DFT results

clean amorphous InGaZnO4, surface Zn atom (bonded to 3 O, and to N of the adsorbate; 1.1 Å below the adsorbate-free surface's top heavy atom) beside reacted ZrCp(NMe2)3 (split into C9H17N2Zr (on O and Zn) and C2H6N (on Ga)), coverage 0.86 per nm² by PBEsol ΔSCF on r²SCAN+rVV10 geometries (remark: its lab check passed, but had no case like this; one small patch, and a learned potential made the glass; other products may be lower) -> Zn 2p3/2 binding energy shift relative to the substrate peak 0.36 eV
hydroxyl-covered wurtzite-type ZnO(0001) bearing 5.6 bridge-bonded OH groups per square nanometer, surface Zn atom (bonded to 4 O; 1.3 Å below the adsorbate-free surface's top heavy atom; one of 2 alike) beside reacted HF (split into F (on Zn) and H (on O)), coverage 0.92 per nm² by HSE06 ΔSCF on r²SCAN+rVV10 geometries (remark: its lab check passed, but had no case like this; the slab has an unscreened polarization field; the slab's own field lowers the top's lines by roughly 0.2 eV against the substrate's; other products may be lower) -> Zn 2p3/2 binding energy shift relative to the substrate peak 0.74 eV